cubic Pd10Mg5Si16 (F-43m, cubic) / DFT (r2SCAN) / formation energy -0.45 eV/atom
triclinic C8H16Cl2O4Pu (P-1, triclinic) / r2SCAN+rVV10 / energy separation between the spin-up and spin-down valence band maxima 0.10 eV / E_CBM(opposite spin) − E_CBM 0.26 eV
Hf5Fe4Co (P4/mmm) / DFT (r2SCAN) / net magnetic moment μ 0.00 μB per atom
rhombohedral Cd3PbCl8 (R-3m, rhombohedral) / r2SCAN+SOC / spin splitting ΔE_VB 0.00 meV / α (VB spin splitting) 0.00 eV Å / conduction-electron spin splitting 0.00 meV / CB spin-splitting coefficient α 0.00 eV Å